Calculated properties

BaMg(CO3)2 (space group R-3), Ba monovacancy (VBa)
functional: hybrid DFT (HSE06)
remark: further charges may be stable
(-1/0) acceptor level above the valence band: 0.49 eV
(-1/0) acceptor level below the conduction band: 5.76 eV

PdSO3 (space group P21/m), hole-type charge carriers
functional: HSE06 + spin-orbit coupling
Seebeck coefficient (1e+18 cm⁻³ doping, 600 K): 693 μV/K
Seebeck coefficient (1e+19 cm⁻³ doping, 600 K): 495 μV/K
Seebeck coefficient (1e+20 cm⁻³ doping, 600 K): 299 μV/K
Seebeck coefficient (1e+21 cm⁻³ doping, 600 K): 127 μV/K